{"formula": "ordered CdTe0.5Se0.5", "sg": "#122", "case": "temperature: 300", "xc": "Boltzmann equation in PET-MAD, on a structure that the potential relaxed and DFT didn't", "average lattice thermal conductivity at 300 K from the Boltzmann transport equation with a machine-learned potential [W/mK]": 4.37, "lattice thermal conductivity (LTC) along the highest-LTC direction, MLFF-based BTE, 300 K [W/mK]": 4.41, "lattice thermal conductivity along the least conductive direction at 300 K (BTE, machine-learned potential) [W/mK]": 4.28, "lattice thermal conductivity anisotropy ratio κ_max/κ_min at 300 K (BTE, machine-learned potential)": 1.03, "directionally averaged lattice thermal conductivity κL of the isotopically pure crystal at 300 K from the phonon BTE with an ML potential [W/mK]": 4.40, "MLIP-BTE average phonon linewidth normalized by frequency at 300 K [%]": 3.00}